Simulation summary

Ni (space group Fm-3m), stretched along [100], otherwise unconstrained
functional: DFT-PBEsol
remark: past the first instability in PBEsol
strain energy (at 30% tensile strain): 436.6 meV/atom
strain energy (at 32.5% tensile strain): 494.6 meV/atom
strain energy (at 35% tensile strain): 553.2 meV/atom
strain energy (at 37.5% tensile strain): 612.0 meV/atom
strain energy (at 40% tensile strain): 670.5 meV/atom
strain energy (at 42.5% tensile strain): 728.3 meV/atom

TiN (space group Fm-3m), ordered alloy with chromium at a site fraction x = 1/8 on the titanium sublattice, neutral Ti7CrN8 cell of symmetry Fm-3m, in tension along [100], other stresses relaxed
functional: DFT-r2SCAN
remark: the magnetic moment jumps along the path
strain energy (at 1% tensile strain): 1.6 meV/atom
strain energy (at 2.5% tensile strain): 9.3 meV/atom
strain energy (at 5% tensile strain): 33.5 meV/atom
strain energy (at 6.2% tensile strain): 49.6 meV/atom
strain energy (at 7% tensile strain): 60.8 meV/atom

Mo (space group Im-3m), ordered alloy with tungsten at a site fraction x = 1/16 on the molybdenum sublattice, neutral Mo15W supercell, space group Pm-3m, uniaxial tension along [100], transverse stresses relaxed
functional: DFT-r2SCAN
strain energy (at 15% tensile strain): 303.4 meV/atom

Al3Sc (space group Pm-3m), L12, balanced biaxial stretching of the (111) plane (equal strains), normal direction free to relax
functional: DFT-r2SCAN
remark: past the first instability in r2SCAN
strain energy (at 12% biaxial strain): 229.0 meV/atom
strain energy (at 14% biaxial strain): 291.1 meV/atom
strain energy (at 16% biaxial strain): 355.3 meV/atom
strain energy (at 18% biaxial strain): 421.0 meV/atom
strain energy (at 20% biaxial strain): 488.0 meV/atom
strain energy (at 22% biaxial strain): 555.8 meV/atom

TiO2 (space group P4_2/mnm), rutile-type, pulled along [100] with all other stress components at zero
functional: DFT-r2SCAN
remark: past the first instability in r2SCAN
strain energy (at 2.5% tensile strain): 3.1 meV/atom
strain energy (at 5% tensile strain): 12.8 meV/atom
strain energy (at 7.5% tensile strain): 29.1 meV/atom
strain energy (at 10% tensile strain): 51.8 meV/atom
strain energy (at 12.5% tensile strain): 80.5 meV/atom
strain energy (at 15% tensile strain): 114.5 meV/atom

BaZrO3 (space group Pm-3m), cubic perovskite structure, stretched along [111] with the remaining stresses relaxed to zero
functional: DFT-r2SCAN
remark: past the first instability in r2SCAN
strain energy (at 7.5% tensile strain): 54.5 meV/atom
strain energy (at 10% tensile strain): 93.8 meV/atom
strain energy (at 12.5% tensile strain): 142.2 meV/atom
strain energy (at 15% tensile strain): 198.7 meV/atom
strain energy (at 17.5% tensile strain): 262.7 meV/atom
strain energy (at 20% tensile strain): 333.3 meV/atom

WC (space group P-6m2), WC-type, equibiaxial tensile strain in the (11-20) plane, relaxed along the plane normal
functional: DFT-r2SCAN
remark: past the first instability in r2SCAN
strain energy (at 12% biaxial strain): 671.1 meV/atom
strain energy (at 14% biaxial strain): 862.3 meV/atom
strain energy (at 16% biaxial strain): 1057.3 meV/atom
strain energy (at 18% biaxial strain): 1233.4 meV/atom

NaCl (space group Fm-3m), stretched along [111], otherwise unconstrained
functional: DFT-r2SCAN
strain energy (at 1% tensile strain): 0.3 meV/atom
strain energy (at 2.5% tensile strain): 1.7 meV/atom
strain energy (at 5% tensile strain): 6.5 meV/atom
strain energy (at 7.5% tensile strain): 14.3 meV/atom
strain energy (at 10% tensile strain): 25.3 meV/atom
strain energy (at 12.5% tensile strain): 39.3 meV/atom

BeSe (space group F-43m), in tension along [110], other stresses relaxed
functional: DFT-r2SCAN
strain energy (at 15% tensile strain): 123.2 meV/atom
strain energy (at 17.5% tensile strain): 158.2 meV/atom
strain energy (at 20% tensile strain): 194.7 meV/atom
strain energy (at 22.5% tensile strain): 232.0 meV/atom
strain energy (at 25% tensile strain): 269.5 meV/atom
strain energy (at 27.5% tensile strain): 306.6 meV/atom

CdTe (space group F-43m), stretched along [211], otherwise unconstrained
functional: DFT-r2SCAN
strain energy (at 1% tensile strain): 0.4 meV/atom
strain energy (at 2.5% tensile strain): 2.7 meV/atom
strain energy (at 5% tensile strain): 10.9 meV/atom
strain energy (at 7.5% tensile strain): 24.3 meV/atom
strain energy (at 10% tensile strain): 42.7 meV/atom
strain energy (at 12.5% tensile strain): 65.7 meV/atom

Cu6Sn5 (space group C2/c), η′-phase structure, axes b < c < a, β = 98°, in shear on (110) along [-110], other stresses relaxed
functional: DFT-r2SCAN
strain energy (at 19.2% shear strain): 76.7 meV/atom
strain energy (at 21% shear strain): 88.9 meV/atom
strain energy (at 24.5% shear strain): 106.8 meV/atom

ScN (space group Fm-3m), in shear on (111) along [11-2], other stresses relaxed
functional: DFT-r2SCAN
remark: past the first instability in r2SCAN
strain energy (at 52.5% shear strain): 1132.0 meV/atom